Calculated properties

DFT-r2SCAN run on TiPt2Zn2 [C2/m, No. 12] finished: electric field gradient (EFG) V_zz at titanium nuclei = 6.33 ×10²¹ V/m², EFG asymmetry parameter η at the Ti site = 0.04, absolute value of eQV_zz/h at the titanium nucleus = 37.8 MHz, highest NQR transition frequency for Ti = 8.10 MHz, electric field gradient (EFG) V_zz at zinc nuclei = -2.54 ×10²¹ V/m², EFG asymmetry parameter η at the Zn site = 0.08
DFT-r2SCAN run on rock-salt TiC [Fm-3m] finished: Ti 3d electron count per atom (filled states) = 2.7, C 2p electron count per atom (filled states) = 3.3, mean energy of the filled carbon 2p states measured from the Fermi level = -3.04 eV
DFT-r2SCAN run on NiPtCu [P4/nmm] finished: mean Bader effective charge Q_B of Ni = 0.23 e, mean Bader effective charge Q_B of Pt = -0.43 e, mean Bader effective charge Q_B of Cu = 0.20 e
DFT-r2SCAN run on Sc4ZrCo [P4/mmm, No. 123] finished: real part ε_1 of the complex permittivity for 633 nm light = -1.2, imaginary permittivity ε″ at 633 nm = 15
DFT-r2SCAN run on CaF2 [P42/mnm, No. 136] finished: mean Bader effective charge Q_B of Ca = 1.69 e, mean Bader effective charge Q_B of F = -0.84 e
r2SCAN+rVV10 run on CsYbI3 [Pnma, No. 62] finished: mean Bader effective charge Q_B of Cs = 0.83 e, mean Bader effective charge Q_B of Yb = 1.48 e, mean Bader effective charge Q_B of I = -0.77 e
r2SCAN shifted to the HSE06 gap run on PrBi2O4Br [P4/mmm] finished: refractive index in the long-wavelength limit = 2.28, high-frequency relative permittivity = 5.21, refractive index at 589 nm = 2.39, double refraction at long wavelengths = 0.132, double refraction for 589 nm light = 0.148, photon energy at which the direct absorption coefficient reaches 1 μm⁻¹ = 3.02 eV
r2SCAN+rVV10 shifted to the HSE06 gap run on BaH2Cl4 [Fddd, No. 70] finished: refractive index at 589 nm for light polarized along a = 1.76, refractive index for 589 nm light polarised parallel to the b-axis = 1.75, refractive index for 589 nm light polarised parallel to the c-axis = 1.61
DFT-r2SCAN run on WMo3Fe8 [R3m, No. 160] finished: saturation magnetic polarisation J_s = 1.57 T, spin polarisation P(E_F) = 30 %
DFT-r2SCAN run on K3Ag2PdF9 [P-3m1, No. 164] finished: formation energy from the elements = -2.09 eV/atom
r2SCAN+rVV10 run on C24H18CuN8O2 [P-1, No. 2] finished: minimum carbon–hydrogen bond distance d_min = 1.08 Å, N–N nearest-neighbor distance = 1.16 Å, minimum carbon–oxygen bond distance d_min = 1.23 Å, minimum carbon–nitrogen bond distance d_min = 1.34 Å, C–C nearest-neighbor distance = 1.38 Å, minimum copper–nitrogen bond distance d_min = 1.99 Å
r2SCAN+rVV10 shifted to the HSE06 gap run on YIn2GaS6 [C2/c, No. 15] finished: photon energy at which the direct absorption coefficient reaches 1 μm⁻¹ = 3.07 eV, calculated onset–gap separation (E_onset − E_gap) = 0.32 eV, photon energy at which the direct absorption coefficient reaches 10 μm⁻¹ = 3.46 eV, direct optical absorption coefficient α at λ = 589 nm = 0.00 per μm, ideal solar cell efficiency for a 0.5 μm thick absorber with direct absorption only = 4.8 %